First-principles data

hexagonal Ga2SeS [P-6m2], Br on the S site, 12.5% Br-doped by rev-vdW-DF2 → a-axis length 3.725 Å, c-axis lattice parameter 15.81 Å, average of the 3 shortest interatomic distances from the doping site 2.730 Å, relative change in volume per atom 1.556 %
hexagonal HfMoN2 [P-6m2] by DFT-PBE → density of states within about 0.2 eV of the Fermi energy 0.278 states/eV per atom, average Fermi velocity 2.171 10⁵ m/s, G_Hill 180.1 GPa, E_Hill 446.8 GPa, c11 512.8 GPa, c12 164.0 GPa
rhombohedral Ti2CN (11-20) [R-3m], 6.1 Å thin film by vdW-DF → vacuum work function 3.43 eV
Sb4SeTe5 [C2/m] by r2SCAN+D3(BJ) → avg. interlayer spacing 10.25 Å